DFT results

1. reaction Mo((CH3)3CN)2(N(CH3)2)2* → Mo((CH3)3CN)2(CH3NCH2)(N(CH3)2)* + H* on Si-terminated tetragonal MoSi2(112) precovered with 4.8 Cl per nm², 1.65 nm² of surface per periodic cell: harmonic transition-state theory on optB88-vdW//rev-vdW-DF2 (remark: the same calculation in rev-vdW-DF2 missed its lab check on clean surfaces' barriers; the surface itself rearranges; the layer rearranges into a higher form than its reference, and a lower one may exist; may be too fast, as any rise to the separated fragments isn't counted) log10 of the forward rate constant in s⁻¹ (200 °C) -4.0, log10 of the forward rate constant in s⁻¹ (300 °C) -1.5, log10 of the forward rate constant in s⁻¹ (400 °C) 0.4
2. amorphous HfO2 with 6.7 F per nm², surface Hf atom (bonded to 4 O and 2 F, and to F of the adsorbate; 3.3 Å below the adsorbate-free surface's top heavy atom) beside intact adsorbed MoF6, coverage 0.84 per nm²: r²SCAN ΔSCF on r²SCAN+rVV10 geometries (remark: its lab check passed, but had no case like this; one small patch, and a learned potential made the glass; the surface is metastable, as it has a lower form; its calibration, in a metal, may not carry over; a bond of the surface opens; less sure for a transition metal in a compound) core-level Hf 4f7/2 binding energy (from the vacuum level of the adsorbate-free surface, calibrated to one measured line) 22.70 eV
3. O vacancy near the interface in HfO2/SiO2/Si(110), 0.2 Å deep in a-SiO2 from interface 1 with the top (110) surface of Si, 2-fold Si-coordinated site: hybrid DFT (HSE06) (remark: one site in one model; one charge is only metastable; not converged with the cell's size; this method missed its lab check; includes rebonding) mass-weighted displacement ΔQ between the charge states (+2/0) 16.8 amu^½ Å
4. Al_n (n = 4) on bare rutile-phase TiO2(110), non-reacted adsorption configuration: r²SCAN+rVV10 (remark: this method missed its lab check; an atom lies within the surface; the lowest form lies wholly beneath the top layer; the two forms lie at unlike depths, so it's no preference of shape; depends on the slab's thickness) energy of the heaped or upright form less the flat-lying form 3.10 eV
5. InGaZnO4 (P2/m), pair made of substitutional tin on the indium site and substitutional tungsten on the indium site, ordered cations, on the In site with 6 O neighbours (mean 2.19 Å) and the In site with 6 O neighbours (mean 2.19 Å), spin 1 μB at q = +3 and 2 μB at q = +2, metastable configuration at q = +3: HISS + one-dimensional multiphonon theory with HSE06 coupling (remark: the pair isn't bound at some charges; from an extrapolated curve; such values missed their lab check badly, and real capture can be far faster) direct multiphonon capture cross-section at 300 K (electron capture at charge +3) 3.4e-14 cm²
6. pristine β-Si3N4(0001), C atom (bonded to 4 F) of intact adsorbed CF4, adsorption density 0.67 nm⁻²: PBEsol ΔSCF on r²SCAN+rVV10 geometries (remark: its lab check passed, but had no case like this; the surface is metastable, as it has a lower form; at best metastable, as a reacted form is lower; less sure, as electrons probably drifted into a level that the hole pulls down; functionals disagree widely) core-level C 1s binding energy (from the vacuum level of the adsorbate-free surface, calibrated to one measured line) 300.76 eV
7. freestanding ZrO2 membrane with (100) faces and 6 cation layers, derived from the polar oIII polymorph (Pca2_1), polar axis: c, supercell: 1×2 (51 Å²), surfaces: bare, defects per supercell: 2 Dy_Zr + 1 V_O, dopant position: outermost cation layer: one-shot HSE06 on r²SCAN+rVV10 orbitals and geometries (remark: the same calculation in r2SCAN+rVV10 missed its lab check; the doped film is only metastable; the doped film is only metastable with the dopants in the middle; includes a rearrangement of a face with the dopants in the middle) segregation energy from the film's middle (negative if favorable) -0.343 eV per Dy
8. α-Al2O3 (R-3c), interstitial Na, charge +1: PBEsol (partly with r²SCAN force constants) + T-matrix (remark: not checked against measurements; the defect's scattering is probably a little low; a charged defect's resonance can depend on the cell's size) lowest resonant phonon-scattering frequency (sharp or broad, from the scattering phase shifts) 7.2 THz